DFT results

| formula | symmetry | case | theory | remark | substitution energy [eV] |
|---|---|---|---|---|---|
| InGaS3 | P6_1, no. 169 | selenium on the sulfur site (site 2 of 3), 1 out of 18 | MS1 | doubtful: it includes the strain energy of another functional's geometry | 0.18 |
| Sr2Pd3AuGa4 | P-4m2, no. 115 | zinc on the gallium site (site 1 of 3), 1 out of 16 | r2SCAN+rVV10 | - | 0.36 |
| A15 V3Pt | Pm-3n, no. 223 | zirconium on the vanadium site, 1 out of 24 | r2SCAN | - | 0.42 |
| ZrCuGaGe | P4/nmm | Zn substituting for Cu, 1 in 8 | PET-OMAD-S (machine-learned potential) | - | -0.04 |